DFT results

With r²SCAN, we obtain for O_i in a-In-Ga-Zn-O (In:Ga:Zn = 10:1:1) (at a site where it relaxes in charge state 0 to a peroxide ion, with O–In bonds of 2.17 and 2.21 Å on one O and 2.16 and 2.24 Å on the other) (remark: a learned potential made the glass; not checked against measurements, and a related check on crystals missed; a single hole may be bound too weakly; one site in one model) a (−/2−) double acceptor level below the conduction band of 0.52 eV and a (−/2−) double acceptor level above the valence band of 0.52 eV.
Calculations on O_i in a-In-Ga-Zn-O (In:Ga:Zn = 4:1:1) (at a site where it rests at charge 0 as a peroxide ion, with O bonded to Ga at 2.00 Å, In at 2.26 Å, Zn at 2.30 Å, and O bonded to Zn at 1.99 Å, Ga at 2.03 Å, In at 2.28 Å) with r²SCAN (remark: a learned potential made the glass; not checked against measurements, and a related check on crystals missed; a single hole may be bound too weakly; one site in one model; includes a lasting rearrangement of the glass) yield a (0/−) acceptor level below the conduction band of 1.08 eV, a (−/2−) double acceptor level below the conduction band of 0.63 eV, a (0/−) acceptor level above the valence band of 0.26 eV and a (−/2−) double acceptor level above the valence band of 0.71 eV.
Calculations on H_i in a-In-Ge-O (In:Ge = 5:1) (155-atom model no. 6) with r²SCAN (remark: a learned potential made the glass; not checked against measurements; the RPA puts such levels lower in energy) yield a (+1/-1) transition level below the conduction band minimum (most stable site for each charge state, hydride only for charge -1) of -1.39 eV and a thermodynamic (+1/-1) level measured downwards from the conduction band minimum, with the site optimized separately for each charge state of -1.19 eV.
With r²SCAN, we obtain for O-vacancy defect in a-Ga-Sn-Zn-O of metal composition Ga:Sn:Zn = 1:2:4 (atomic) (averaged across sites) (remark: a learned potential made the glass; not checked against measurements; the RPA puts such levels lower in energy; some of its traps are shallow in r2SCAN, and may ionise in a larger cell) a (2+/0) transition level below the conduction band of -0.23 eV, a thermodynamic transition level ε(+2/0) measured downwards from the CBM, after any downhill hop in each charge state of -0.24 eV and a depth of the +2/0 charge-transition level below the conduction-band minimum, same site for both charge states of -0.02 eV.
Calculations on interstitial P in Si2ON2 in Cmc21 with r²SCAN with HSE06 band edges (remark: a lower state may be missing; an unsure finite-size correction; the host's gap may be too narrow) yield a (−/3−) transition level below the conduction band of 1.25 eV.
Calculations on a S substitutional on O in baddeleyite-type HfO2 (Wyckoff position 4e, coordinated by 3 Hf and 1 O at an average distance of 2.19 Å) with HSE06 (remark: a charge may not be stable; the host's gap may be too narrow) yield a (0/2−) transition level below the conduction band of 0.06 eV.
Calculations on interstitial H in amorphous In-Ga-Sn oxide (In:Ga:Sn = 4:1:1) (mean over samples) with HSE06 (relaxed in HSE06) (remark: a learned potential made the glass; not checked against measurements; the RPA puts such levels lower in energy) yield a (+1/-1) transition level below the conduction band minimum (most stable site for each charge state, hydride only for charge -1) of -1.29 eV.
Calculations on interstitial O in amorphous In-Ga-Zn oxide (In:Ga:Zn = 5:1:3) (at a site where it rests at charge 0 as a peroxide ion, with O bonded to Zn at 1.97 Å, In at 2.35 Å, and O bonded to In at 2.11 Å, In at 2.16 Å) with DD-PBE0 (remark: a learned potential made the glass; not checked against measurements, and a related check on crystals missed; a single hole may be bound too weakly; one site in one model) yield a (−/2−) double acceptor level below the conduction band of 1.33 eV and a (−/2−) double acceptor level above the valence band of 1.45 eV.
Calculations on O_i in a-In-Ga-Zn-O (In:Ga:Zn = 2:3:1) (site stable as a peroxide at charge 0, O coordinated by Ga (1.90 Å) and In (2.16 Å), its partner O by Ga (1.94 Å) and Zn (2.18 Å)) with DD-PBE0 (remark: a learned potential made the glass; not checked against measurements, and a related check on crystals missed; one site in one model; includes a lasting rearrangement of the glass) yield a (0/2−) transition level below the conduction band of 1.81 eV and a (0/2−) transition level above the valence band of 1.80 eV.
Calculations on substitutional Cl on the O site in amorphous In-Ga-O (In:Ga = 1:5) (O site originally coordinated by three Ga atoms at 1.85, 1.90 and 1.91 Å) with HISS (remark: a learned potential made the glass; not checked against measurements; one site in one model; includes a lasting rearrangement of the glass) yield a (+/−) transition level below the conduction band of -0.33 eV.
Calculations on freestanding monolayer h-BN with Mo substituted at the N site with r²SCAN+rVV10 + SOC (remark: the conduction band edge is a weakly bound state; such values missed their lab check) yield a (+/0) donor level below the conduction band of 4.85 eV and a (0/−) acceptor level below the conduction band of 1.35 eV.
With HSE06, we obtain for self-trapped holes (a peroxide at charge +2) in amorphous Ga-Zn oxide (Ga:Zn = 2:1) (on atoms at most a few Å from an O site at the VB maximum, starting bond distances to Ga/Zn/Zn = 1.82/1.85/1.91 Å) (remark: a learned potential made the glass; not checked against measurements, and a related check on crystals missed; one site in one model) a (2+/0) transition level below the conduction band of 2.35 eV and a (2+/0) transition level above the valence band of 0.81 eV.
With HSE06, we obtain for (O2)_i in low-density a-InGaZnO4 (ρ = 4.75 g cm⁻³) (located by a void, where at net charge 0 it sits as triplet molecular O2, one end forming a 2.42 Å Zn–O bond and the other O free of metal bonds) (remark: a learned potential made the glass; not checked against measurements, and a related check on crystals missed; one site in one model) a (0/2−) transition level below the conduction band of 0.35 eV, a (0/−) acceptor level below the conduction band of 0.43 eV and a (−/2−) double acceptor level below the conduction band of 0.27 eV.
Calculations on fluorine incorporated in place of oxygen in an amorphous oxide of In, Ga and Zn in the atomic ratio 1:3:2 (O site originally coordinated by three Ga atoms at 1.85, 1.87 and 1.89 Å) with HSE06 (relaxed in HSE06) (remark: a learned potential made the glass; not checked against measurements; one site in one model; one of its charges may have a lower form; the ion has left its site, so it's more like an interstitial near a neutral vacancy) yield a (+/−) transition level below the conduction band of -0.18 eV.
With HSE06, we obtain for O-vacancy defect in a-In-Ga-Zn-O of metal composition In:Ga:Zn = 1:1:2 (atomic) (4 sites averaged, 2 In and 2 Zn around the O site) (remark: a learned potential made the glass; not checked against measurements; the RPA puts such levels lower in energy; some of its traps are shallow in r2SCAN, and may ionise in a larger cell) a (2+/0) transition level below the conduction band of 0.06 eV.
Calculations on interstitial N in 2H-MoS2 in P63/mmc with DD-RSH-CAM (remark: a lower state may be missing; this method missed its lab check) yield a (0/−) acceptor level below the conduction band of 0.71 eV.
With HISS, we obtain for oxygen vacancy in amorphous In–Ga–O (In:Ga = 3:1) (averaged across sites) (remark: a learned potential made the glass; not checked against measurements; leaves out sites that trap nothing, so probably too deep for the whole film; some of its traps are shallow in r2SCAN, and may ionise in a larger cell) a (2+/0) transition level below the conduction band of -0.16 eV.
Calculations on H in an interstitial position in amorphous In-Ga-Sn-Zn oxide (In:Ga:Sn:Zn = 2:1:1:2) (averaged across samples) with DD-PBE0 (remark: a learned potential made the glass; not checked against measurements) yield a (+1/-1) transition level below the conduction band minimum (most stable site for each charge state, hydride only for charge -1) of -0.77 eV.
With r²SCAN, we obtain for H_i in a-In-Nb-O (In:Nb = 5:1) (averaged across sites) (remark: a learned potential made the glass; not checked against measurements; the RPA puts such levels lower in energy; single trapped electrons weren't searched, and may be lower in hybrids) a charge transition level ε(+1/-1) below the CBM with the -1 state restricted to the hydride of -0.94 eV.
With DD-PBE0, we obtain for O_i in a-In-Ga-Zn-O (In:Ga:Zn = 2:1:3) (at a site where it rests at charge 0 as a peroxide ion, with O bonded to Zn at 1.95 Å, Zn at 2.13 Å, In at 2.24 Å, and O bonded to Zn at 2.02 Å, Ga at 2.16 Å, Zn at 2.47 Å) (remark: a learned potential made the glass; not checked against measurements, and a related check on crystals missed; one site in one model) a (0/2−) transition level below the conduction band of 1.16 eV and a (0/2−) transition level above the valence band of 1.84 eV.
With DD-PBE0, we obtain for substitutional F on the O site in amorphous Ga-Zn-O (Ga:Zn = 1:1) (O site, d(Ga–O) = 1.86, 1.87 Å and d(Zn–O) = 1.93 Å in the defect-free cell) (remark: a learned potential made the glass; not checked against measurements; one site in one model; includes a lasting rearrangement of the glass) a (+/−) transition level below the conduction band of 0.45 eV.
With r²SCAN, we obtain for oxygen vacancy in amorphous Ga–Zn–O (Ga:Zn = 1:5) (150-atom model no. 7) (remark: a learned potential made the glass; not checked against measurements; the RPA puts such levels lower in energy) a thermodynamic (+2/0) level measured downwards from the conduction band minimum, with the site optimized separately for each charge state of -0.36 eV.
Calculations on H_i in a-In-Sn-O (In:Sn = 1:1) (averaged across sites) with HSE06 (remark: a learned potential made the glass; not checked against measurements; the RPA puts such levels lower in energy) yield a charge transition level ε(+1/-1) below the CBM with the -1 state restricted to the hydride of -1.52 eV.
Calculations on fluorine incorporated in place of oxygen in an amorphous oxide of In, Ga and Zn in the atomic ratio 1:4:1 (O site, d(Ga–O) = 1.82, 1.83 Å and d(Zn–O) = 2.02 Å in the defect-free cell) with HSE06 (remark: a learned potential made the glass; not checked against measurements; one site in one model; one of its charges may have a lower form; the ion has left its site, so it's more like an interstitial near a neutral vacancy; it settled at another place or with other bonds; includes a lasting rearrangement of the glass) yield a (+/−) transition level below the conduction band of -0.52 eV.